## Sc2V2O7 in Fd-3m
r2SCAN meta-GGA results
magnetization M: 0.18 Bohr magnetons per atom